DFT results

| Crystal | Space group | System | Method | Remark | Largest ratio of power factor to scattering time at 300 K [×10¹⁰ W/(m K² s)] | Largest ratio of power factor to scattering time at 600 K [×10¹⁰ W/(m K² s)] | Largest ratio of power factor to scattering time at 900 K [×10¹⁰ W/(m K² s)] |
|---|---|---|---|---|---|---|---|
| InAl3(BO3)4 | R32 | valence-band holes | HSE06 + SOC | The holes are so heavy that they may hop rather than move in bands, which the calculation assumes | 14 | 12 | 13 |